r2SCAN + spin-orbit coupling + Boltzmann transport with a constant mean free path gives rhombohedral Li3In2 (R-3m, rhombohedral) (after r2SCAN structural relaxation) (remark: the same calculation in r2SCAN missed its lab check) an ordinary weak-field Hall coefficient at 295 K (negative if electron-like) (field along a) of 2.61 ×10⁻¹⁰ m³/C, an ordinary weak-field Hall coefficient at 295 K (negative if electron-like) (field along c) of 5.62 ×10⁻¹⁰ m³/C and an ordinary weak-field Hall coefficient at 295 K (negative if electron-like) (averaged over directions) of 3.61 ×10⁻¹⁰ m³/C. rev-vdW-DF2 predicts that the band of the rock of GeH3 bonded to Ge (2 modes per cell) at the reacting site after the step GeH4(g) → GeH3* + H* (at the two atoms of one dimer (bare Si and bare Ge)) on otherwise hydrogen-saturated 2×1 silicon (001) surface (computational cell 2.4 nm² in area) (remark: not checked against measurements; the product may have lower forms) has an infrared intensity (per cell, field normal to the surface) of 1.2 km/mol. rev-vdW-DF2//r2SCAN+rVV10 gives the reaction Ge2H6(g) → GeH3* + GeH3* (dissociative adsorption; GeH3 goes to the Ge atom and GeH3 to the Si atom) at the two atoms of one dimer (bare Ge and bare Si) on Ge(001)-(2×1):H surface, apart from the reacting sites (slab model with a 2.56 nm² lateral cell) (remark: not checked against measurements) an adsorption energy before reaction (negative if bound) of -0.55 eV and a reaction energy (from the separated reactants to the product, at the best site found) of -2.01 eV. r2SCAN gives a single extra Ru atom in B- and P-containing silicate glass (BPSG) with 3 B and 2 P per 14 Si (q = -1, EF = Eg/2 above the VBM, average of the lowest-energy sites of all cells) (remark: not checked against measurements; the glass is a bond-switching model) a solution energy (against bulk Ru) of 5.12 eV and a solution energy (against a free Ru atom) of -1.15 eV. r2SCAN+rVV10 predicts that VCp2 adsorbed on bare Cu(111) (non-dissociative adsorption, θ = 1.14 nm⁻²) (remark: this method missed its lab check) has an adsorption energy (negative if bound) of -0.81 eV. PBEsol with a finer k-mesh on r2SCAN+rVV10 geometries gives (0001)-oriented wurtzite Al0.75Y0.25N between short-circuited silicon-terminated NiSi2(111) electrodes (8 cation planes thick, ordered alloy with zigzag chains of the rarer cation, fluorite-type NiSi2 strained to fit the film, abrupt single-domain model) (remark: the same calculation in r2SCAN+rVV10 missed its lab check; includes any change in the interface's bonding) a change in the electron barrier on polarization switching (pointing away from the electrode minus toward it) of 0.30 eV. r2SCAN predicts that Y,Ge-codoped m-ZrO2 (P21/c), 12.5% Y and 6.25% Ge per cation site, compensating V_O on 3.12% of O sites (fully relaxed, single Zr26Y4Ge2O62 SQS) (remark: not checked against measurements) has a shortest edge of the pseudocubic cell of 5.162 Å, a middle edge of the pseudocubic cell of 5.204 Å and a longest edge of the pseudocubic cell of 5.383 Å. rev-vdW-DF2//r2SCAN+rVV10 gives SiH2(NEt2)2 adsorbed on fluorinated monoclinic HfO2(-111), with 18.3 F per nm² (non-dissociative adsorption, θ = 0.57 nm⁻²) (remark: not checked against measurements; the surface is metastable, as it has a lower form; a bond of the surface opens) an adsorption energy (negative if bound) of -1.17 eV. LAK on r2SCAN geometries gives a Zn atom (bonded to 4 O and 1 H; to 4 O without the defect; 1.76 Å from the defect) at interstitial H (charge -1; as H on metal; nearest metals Ga at 1.6 Å, Zn at 1.8 Å, Ga at 3.0 Å, Ga at 3.3 Å and Zn at 3.4 Å) in amorphous InGaZnO_x (In/Ga/Zn molar ratio 1/3/2) (remark: such values missed their lab check; a learned potential made the glass; usually not the lowest form at this charge) a quadrupole coupling C_Q of ⁶⁷Zn of -20.0 MHz. r2SCAN predicts that an O vacancy in a stack of amorphous HfO2 between Pt(111) electrodes (5.2 Å from the electrode's outer plane at interface 2, in the amorphous HfO2, at a site bonded to 4 Hf, 9.9×10¹³ per cm²) (remark: one site in one model; the charge is unsure) has a charge state at the electrode's Fermi level of 2 e. rev-vdW-DF2 gives a 3-layer stack of α-In2Se3 (fourfold side down) in AbBcA BaAcB AbBcA stacking (sites lettered from the bottom, anions in capitals) (remark: not checked against measurements; rough, as the gap is nearly or fully closed) a mean electrostatic potential at layer 2's atoms minus layer 1's (from the bottom) of -641.1 mV and a mean electrostatic potential at layer 3's atoms minus layer 2's (from the bottom) of -598.3 mV. LAK on r2SCAN geometries predicts that a Ga atom (neighbours O at 1.85, 1.85, 1.88 and 1.89 Å; nearest metal Ga at 2.97 Å; 5.01 Å from the defect) at an O vacancy holding one H (charge 0; as H on metal; the missing O was bonded to 3 Ga; nearest metals Ga at 1.7 Å, Ga at 1.9 Å, Ga at 2.5 Å, Ga at 3.3 Å and Ga at 3.3 Å) in a-Ga2O3 (remark: a learned potential made the glass; this form is never the stable one in HSE06) has a net s spin on the atom (in its PAW sphere) of 0.006 electrons, a net p spin on the atom (in its PAW sphere) of 0.004 electrons and a net d spin on the atom (in its PAW sphere) of 0.002 electrons. r2SCAN predicts that F at an interstitial site in low-density amorphous InGaZnO4, ρ = 5.53 g cm⁻³ (charge state -1, fluoride ion, bond lengths F–Zn 2.02 Å and F–In 2.31 Å) (remark: a learned potential made the glass) has a highest harmonic wavenumber of the defect's atoms, with the host held of 345 cm-1 and a Bader charge of that F of -0.81 e. r2SCAN+rVV10 predicts that MgCp2 adsorbed on bare bixbyite Y2O3(111) (non-dissociative adsorption, θ = 0.52 nm⁻²) (remark: not checked against measurements; partly dissociated, with a bond stretched by over 18%) has an adsorption energy (negative if bound) of -2.27 eV. vdW-DF2 gives adsorbed H2S on clean TiC(100) (non-dissociative adsorption, θ = 0.82 nm⁻²) (remark: the same calculation in r2SCAN+rVV10 missed its lab check; at best metastable, as a reacted form is lower in r2SCAN+rVV10) an adsorption energy (negative if bound) of -0.41 eV. r2SCAN + one-dimensional multiphonon theory with HSE06 coupling gives nitrogen on the gallium site in gallium(III) nitride (M_tot = 0 μ_B at q = +2, M_tot = 1 μ_B at q = +1, metastable state at q = +1) (remark: other routes probably dominate; such values missed their lab check badly, and real capture can be far faster) a direct multiphonon capture cross-section at 300 K (electron capture at charge +2) of 1.8e-18 cm². r2SCAN-D4//ωB97X-D3(BJ) gives gaseous B(OH)3 (name: trihydroxyborane) (remark: not checked against measurements) a vertical ionization energy of 11.67 eV and an adiabatic ionization energy of 11.17 eV. ωB97X-D3(BJ) predicts that the exit-channel complex of the gas-phase AlH(CH3)2 + Si2Cl6 → Al(SiCl3)(CH3)2 + SiHCl3 silylation (singlet state) has an entropy at 298 K and 1 bar relative to the separated reactants of -161.2 J/(mol K), a Al-Cl distance (additional bond between the two reactants) of 2.56 Å, a Al-Cl Mayer bond order (additional bond between the two reactants) of 0.32 and a total Hirshfeld charge on the first reactant's atoms of -0.03 e. PBE0-D3(BJ)//ωB97X-D3(BJ) gives the gas-phase DI channel e⁻ + ZrOBr → 2e⁻ + ZrO⁺ + Br (remark: not checked against measurements) a thermochemical threshold energy at 0 K of 10.96 eV. harmonic transition-state theory on optB88-vdW//rev-vdW-DF2 gives the reaction CH3C(O)CHCHC(CC)CC* + O* → CH2C(O)CHCHC(CC)CC* + OH* on Ru(10-11) (remark: the same calculation in rev-vdW-DF2 missed its lab check on barriers; the barrier may be too low, as DFT didn't follow the whole path; the barrier may be far too high, as the path may not begin at the reactant's lowest pose) a log10 of the forward rate constant in s⁻¹ (200 °C, per site at unit coverages) of 0.0, a log10 of the forward rate constant in s⁻¹ (300 °C, per site at unit coverages) of 2.2, a log10 of the forward rate constant in s⁻¹ (400 °C, per site at unit coverages) of 3.7 and a log10 of the backward rate constant in s⁻¹ (300 °C, per site at unit coverages) of 3.5. HSE06 gives interstitial O next to interstitial O in α-Al2O3 (R-3c) (charge +1, spin 1/2, about C1 symmetry, nucleus: Al with 6 O at 1.77 to 1.98 Å, 1.77 Å from the atom with the most spin) (remark: the isotropic part lacks core polarization) an isotropic ²⁷Al hyperfine coupling a of -20.0 MHz and an axial ²⁷Al hyperfine coupling b (A∥ = a + 2b) of 1.33 MHz. ωB97M-V//ωB97X-D3(BJ) gives the gas-phase dissociative ionization e⁻ + IrCp(CO)(NH3) → IrCp(CO) + NH3⁺ + 2 e⁻ (remark: not checked against measurements; a ground state's spin is unsure) a thermochemical threshold energy at 0 K of 11.64 eV. r2SCAN+rVV10//rev-vdW-DF2 gives the surface reaction RhF6(ads) + Si(ads) → RhF5(ads) + SiF(ads) on Rh(111) (remark: this method puts whole depositions too far uphill; the energy of spin polarization is rev-vdW-DF2's; the slab's lower magnetic state isn't used) a reaction energy (each species adsorbed separately) of -3.36 eV. r2SCAN+rVV10 predicts that one CH4 molecule in Si4O5N2 (amorphous) (most stable site in a single supercell, center 2.63 Å from the nearest unperturbed host atom, shortest guest–host distance d(H–O) = 2.17 Å, static) (remark: a learned potential made the glass) has a Bader charge of the molecule of 0.00 e, a longest bond length in the molecule of 1.092 Å, a largest displacement of an atom of the glass of 0.25 Å and a strain energy of the glass of 0.13 eV. r2SCAN gives Sc-doped polar orthorhombic Hf0.5Zr0.5O2 (Pca2₁) with Sc on 6.25% of cation sites and charge-compensating vacancies on 1.56% of O sites (ε_biax = +1%, (001) film, one Hf15Zr15Sc2O63 SQS, monodomain, axes: 1 long, 3 along P (P = 0 in fluorite)) (remark: not checked against measurements) an elastic constant C11 of 305 GPa, an elastic constant C22 of 378 GPa, an elastic constant C33 of 376 GPa, an elastic constant C23 of 119 GPa, an elastic constant C13 of 89 GPa and an elastic constant C12 of 107 GPa. transition-state theory on ωB97M-V//PBE0-D3(BJ) gives the gas-phase reaction Ir(MeCp)(chd) + NH3 → Ir(NH2)(chd) + MeCpH (chd: 1,3-cyclohexadiene) (remark: not checked against measurements; the saddle lies below the separated products; the barrier from the reactants' complex may be much higher) a log10 of the rate per molecule in s⁻¹ under 100 Pa of the co-reactant (200 °C) of -17.6, a log10 of the rate per molecule in s⁻¹ under 100 Pa of the co-reactant (300 °C) of -14.2 and a log10 of the rate per molecule in s⁻¹ under 100 Pa of the co-reactant (400 °C) of -11.8. HSE06+rVV10 on r2SCAN+rVV10 geometries gives single Sb atom on freestanding pristine monolayer GaSe (adsorption minimum, periodically repeated 64-atom sheet) a highest filled level relative to the vacuum (on the atom's side) of -5.74 eV and a lowest empty level relative to the vacuum (on the atom's side) of -3.50 eV. ωB97M-V//ωB97X-D3(BJ) gives gaseous SeH(NH2) (name: amidohydridoselenium) a Se 4p share of the extra electron's orbital in the fragmented anion of 98 % and a root-mean-square radius of the extra electron's orbital in the fragmented anion of 1.5 Å. RPBE on r2SCAN geometries gives slip by 1/3[-12-10] on (10-10) in Os (P63/mmc) (remark: not checked against measurements; the true top may lie between two points) a unstable stacking fault energy (also relaxed sideways) of 1374 mJ/m². HSE06 on r2SCAN geometries gives GaAs (F-43m) with Te on 3.12% of the As sites (6.9×10²⁰ cm⁻³) (periodic array of neutral dopants, at the undoped r2SCAN lattice, no spin-orbit coupling) (remark: not checked against measurements; the sampled k-points may miss some valleys) a Fermi level above the conduction band edge of 0.715 eV. ωB97X-D3(BJ) predicts that gaseous IrHCl2(CO)2 has a dipole moment of 5.19 D. r2SCAN gives tetragonal Pd5TlAs (P4/mmm, tetragonal) (after r2SCAN structural relaxation) a product ρλ of resistivity and mean free path (constant mean free path, along a) of 39.3 ×10⁻¹⁶ Ω m², a product ρλ of resistivity and mean free path (constant mean free path, along c) of 26.5 ×10⁻¹⁶ Ω m² and a product ρλ of resistivity and mean free path (constant mean free path, from the conductivity's mean over directions) of 33.9 ×10⁻¹⁶ Ω m².